Calculated properties

| crystal | symmetry | theory | avg. Bader vol. (Sr) [Å³] | avg. Bader vol. (Ca) [Å³] | avg. Bader vol. (Ir) [Å³] | avg. Bader vol. (O) [Å³] |
|---|---|---|---|---|---|---|
| Sr2Ca2IrO6 | C2 | r2SCAN | 16.0 | 12.0 | 11.8 | 14.0 |